First-principles data

NiCl on Al/Ni-terminated NiAl(110) in the presence of preadsorbed nickel (22.4 × 10¹⁴ atoms/cm²), 0.94 nm² cell by rev-vdW-DF2 (remark: the surface itself rearranges; the layer rearranges into a higher form than its reference, and a lower one may exist; an adsorbed state may be short-lived) -> shortest Ni_ads–Ni_surf distance 2.34 Å, shortest Cl-Ni distance (adsorbate Cl, surface Ni) 2.25 Å, d_Ni–Cl of the adsorbed species 2.25 Å